DFT results

Task: estimate the B3LYP-D4/C-PCM result for the aqueous cleavage of the Y-O bond of Y(OH)2(H2O)-OSi(OH)3 (a cluster model of a silicate of Y) by water (3 extra explicit H2O, pure water, hydrolysis reaction) (remark: this method missed its lab check; the metal has fewer neighbors than in many solids, so may react far more easily than its film; the metal may hold too few waters; ωB97M-V's barriers on metals are below measured ones; forms with a further bridge, which can be much lower, were left out).
Answer: free energy difference at 25 °C between the two points that fix the ωB97M-V barrier (upper minus lower) 39.4 kJ/mol

Task: estimate the B3LYP-D4/C-PCM result for the oxidative reaction of the HO2⁻ ion with the Ge–Ge linkage of GeH2(OH)–GeH3 (a molecular model of germanium) in aqueous medium (etchant conc. 1 M, single-step oxidation, 3 added explicit H₂O) (remark: this method missed its lab check; ωB97M-V's barriers for Ge and SiGe are far above those from measured etch rates).
Answer: free energy difference at 25 °C between the two points that fix the ωB97M-V barrier (upper minus lower) 75.9 kJ/mol